crystal  symmetry  theory  remark  excess enthalpy over a mechanical mixture of P6/mmm VB2 and P6/mmm MoB2 [meV/atom]
rhombohedral B6Mo2V  R-3m  PET-OMAD-S (machine-learned potential)  doubtful: the cell and its end members may not have kept one structure  8.852